AlAgP₂S₆ (#5)
functional: r²SCAN+rVV10
mass density: 3.18 g/cc
energy relative to the most stable decomposition products: -14 meV per atom
cohesion energy: 3.78 eV atom⁻¹

Hf₃C (#166)
functional: DFT (r2SCAN)
mean atomic volume: 17.9 Å3/atom